Calculated properties

Within r²SCAN+U+rVV10, Ag3MnBr2Cl6 in P-1 is found to have a local magnetic moment on Mn of 3.80 Bohr magnetons and a local magnetic moment on Br of -0.07 Bohr magnetons.
Within r²SCAN+SOC, VPd3Pt2 in Cmmm is found to have a MAE density of 2.77 MJ/m³ and a magnetocrystalline anisotropy (MCA) of 1.5 meV per magnetic atom.
Within r²SCAN with HSE06 band edges, Cl replacing O in orthorhombic LiNb3O8 in Cmcm, No. 63 (4c site at fractional coordinates (0, 0.92, 0.25), growth optimized for forming this defect) (remark: further charges may be stable) is found to have a defect formation energy ΔHD,q (q = +1, EF = EV) of -2.70 eV and a defect formation energy ΔHD,q (q = 0, EF = EV) of 1.33 eV.
Interstitial Cl in non-crystalline O63.64Zr18.18Al18.18 (⟨…⟩ over sites) was studied in hybrid DFT (HSE06) (remark: this method missed its lab check; a learned potential made the glass; only 2 of 6 sites gave a value), where its vertical level position in the gap measured from EV, charge change 0 to +1 equals -0.23 eV and its vertical transition level (0 → +1), depth below the conduction band minimum equals 5.72 eV.
W on Sb's site in BaNbSbO6 in P-31c was studied in r²SCAN with HSE06 band edges (remark: further charges may be stable), where its (1+/0) defect level above the top of the valence band equals 3.48 eV and its (1+/0) defect level below the bottom of the conduction band equals 0.73 eV.
Within HSE06+SOC, Y3WB7 in Cmcm is found to have a Seebeck coefficient S (undoped, DOS scattering, 300 K) of 0 μV/K, a Seebeck coefficient S (undoped, DOS scattering, 600 K) of -2 μV/K and a Seebeck coefficient S (undoped, DOS scattering, 900 K) of -9 μV/K.
tetragonal Sr5SbP2 in I4/mcm, No. 140 was studied in r²SCAN+rVV10, where its ΔE_hull equals 0.0 meV per atom, its cohesive energy equals 3.70 eV atom⁻¹ and its formation enthalpy with spin-orbit coupling equals -1.253 eV atom⁻¹.
Within r²SCAN with HSE06 band edges, interstitial Si in La4SiO8 in Pnma (remark: further charges may be stable) is found to have a (2+/0) defect level above the top of the valence band of 3.91 eV and a (2+/0) defect level below the bottom of the conduction band of 1.79 eV.
monoclinic C4H6HgN8S2 in P2_1/c, No. 14 was studied in r²SCAN+rVV10, where its Vzz(Hg) equals -52.4 ×10²¹ V/m², its Hg-site field-gradient asymmetry parameter equals 0.44, its magnitude of CQ(Hg) equals 490 MHz and its maximum mercury nuclear quadrupole resonance (NQR) frequency equals 253 MHz.
ZrMn4As2 in P42/mnm was studied in r²SCAN+SOC, where its Zr orbital magnetic moment (spin quantization axis along c) equals 0.007 Bohr magnetons, its Mn orbital magnetic moment (spin quantization axis along c) equals 0.025 Bohr magnetons and its mL(Mn) with spins along the a direction equals 0.018 Bohr magnetons.
Fe replacing Zn in ilmenite-type ZnTiO3 in R-3, No. 148 (at the defect's most favorable μ limit) was studied in r²SCAN with HSE06 band edges (remark: further charges may be stable), where its defect formation energy ΔHD,q (q = 0, EF = EV) equals 0.27 eV.
rhombohedral Li(O2)4 in R-3m, No. 166 was studied in r²SCAN+rVV10, where its magnitude of CQ(Li) equals 0.097 MHz.
tetragonal ordered LaCoSn0.5Si0.5 in P4mm, No. 99 was studied in r²SCAN+SOC, where its Si orbital magnetic moment (spin quantization axis along c) equals -0.002 Bohr magnetons and its mL(Si) with spins along the a direction equals 0.002 Bohr magnetons.
Ir-193 Mossbauer data on monoclinic Ni2IrZn in Cm, No. 8 was studied in DFT (r2SCAN), where its nuclear quadrupole splitting of Ir equals -0.66 mm/s, its Vzz(Ir) equals -4.23 ×10²¹ V/m² and its Ir-site field-gradient asymmetry parameter equals 0.28.
O on N's site in Zn2AlO2N in Cmc21 (in equilibrium with the phases into which the crystal would decompose) was studied in r²SCAN with HSE06 band edges (remark: further charges may be stable), where its defect formation energy ΔHD,q (q = 0, EF = EV) equals 1.09 eV.
Within r²SCAN+SOC, tetragonal V2CoPt in P4/mmm, No. 123 is found to have a MAE density of 0.77 MJ/m³ and a magnetocrystalline anisotropy (MCA) of 0.25 meV per magnetic atom.
Within r²SCAN+SOC, CrCl3 in C2/m is found to have a MAE density of 0.00 MJ/m³ and a magnetocrystalline anisotropy (MCA) of 0.00 meV per magnetic atom.
Within r²SCAN+rVV10, monoclinic Ba4RhPd in C2/c, No. 15 is found to have a volume per atom of 42.0 Å³ per atom.
Within DFT (r2SCAN), orthorhombic NbCoRhIr in Pmmm, No. 47 is found to have a magnitude of CQ(Ir) of 227 MHz and a maximum iridium nuclear quadrupole resonance (NQR) frequency of 116 MHz.
Within DFT (r2SCAN), tetragonal Hf2NiPtCu2Al2 in P-4m2, No. 115 is found to have a Vzz(Hf) of -4.79 ×10²¹ V/m², a magnitude of CQ(Hf) of 390 MHz and a maximum hafnium nuclear quadrupole resonance (NQR) frequency of 76.2 MHz.
tetragonal Na4BeAlSi4O12Cl in I-4, No. 82 was studied in DFT (r2SCAN), where its Na RMS displacement per axis at 0 K equals 0.068 Å, its Be RMS displacement per axis at 0 K equals 0.059 Å, its Al RMS displacement per axis at 0 K equals 0.044 Å, its Si RMS displacement per axis at 0 K equals 0.041 Å, its O RMS displacement per axis at 0 K equals 0.059 Å and its Cl RMS displacement per axis at 0 K equals 0.067 Å.
TaN on BeTe(110) was studied in DFT (r2SCAN), where its interfacial energy equals 0.86 J m⁻².
orthorhombic Li2FeCl4 in Cmmm, No. 65 was studied in r²SCAN+U shifted to the HSE06 gap, where its n(0) equals 1.77, its optical permittivity ε_opt equals 3.15, its RI at 589 nm equals 1.80, its static electronic birefringence equals 0.026, its refractive-index anisotropy at 589 nm equals 0.030 and its Vd equals 39.
Within DFT (r2SCAN), trigonal Rb2PdC2 in P-3m1, No. 164 (temp. 300 K) is found to have a lattice thermal conductivity at a grain size of 100 nm of 5.7 W m⁻¹ K⁻¹ and a mode-heat-capacity-weighted average anharmonic linewidth as a percentage of frequency of 2.6.
Within r²SCAN+SOC, Rb3V2Br9 in P63/mmc is found to have a MAE density of -0.26 MJ/m³ and a magnetocrystalline anisotropy (MCA) of -0.35 meV per magnetic atom.
rhombohedral Hf4FeCo2 in R-3m, No. 166 was studied in r²SCAN+SOC, where its mL(Fe) with spins along the a direction equals 0.004 Bohr magnetons, its iron orbital moment m_orb for the [0.50 1 −0.68] spin direction equals 0.004 Bohr magnetons and its cobalt orbital moment m_orb for the [0.50 1 −0.68] spin direction equals 0.045 Bohr magnetons.
hexagonal Cr3TeO8 in P6_3mc, No. 186 was studied in r²SCAN+U shifted to the HSE06 gap, where its RI at 589 nm equals 1.55.
Within hybrid DFT (HSE06), orthorhombic KPa2S5 in Immm, No. 71 is found to have a calculated band gap of 0.83 eV.
Within DFT (r2SCAN), rhombohedral Sc4Ir2Pt in R-3m, No. 166 is found to have a Vzz(Ir) of -1.94 ×10²¹ V/m², an Ir-site field-gradient asymmetry parameter of 0.00, a magnitude of CQ(Ir) of 38.4 MHz, a maximum iridium nuclear quadrupole resonance (NQR) frequency of 19.2 MHz, a Vzz(Pt) of -2.51 ×10²¹ V/m² and a Pt-site field-gradient asymmetry parameter of 0.00.
Within DFT (r2SCAN), a-Ba0.6Al0.4O1.2 on InGaAs2 (remark: a learned potential made the glass; this method failed its lab check) is found to have a ρ (insulator) of 4.589 g/cm^3 and an insulator ε∞ of 3.132.
La replacing Ba in orthorhombic Ba3Ti2O7 in Fmm2, No. 42 (4a site, fractional coordinates 0, 0, 0, growth limit where the defect forms most readily) was studied in r²SCAN with HSE06 band edges (remark: further charges may be stable), where its defect formation energy ΔHD,q (q = +1, EF = EV) equals -3.39 eV.
Within r²SCAN+rVV10 with HSE06 band edges, interstitial H in monoclinic GaTeF in Pm, No. 6 (at the defect's most favorable μ limit) is found to have a defect formation energy ΔHD,q (q = +1, EF = EV) of -0.32 eV.